Q: What does WC give for SnHf2SiO8 in I-4m2 (remark: doubtful: it includes the strain energy of another functional's geometry)?
A: The HfSiO4–HfSnO4 mixing energy (I41/amd endmembers as reference) is 35.44 meV atom⁻¹.